{"formula": "Ni16Ag6As7", "sg": "Fm-3m, cubic", "xc": "r2SCAN", "modulus of elasticity in shear [GPa]": 60, "elastic modulus (E) [GPa]": 160}
{"formula": "ScHfN2", "sg": "P-3m1", "xc": "r2SCAN", "modulus of elasticity in shear [GPa]": 141, "elastic modulus (E) [GPa]": 350}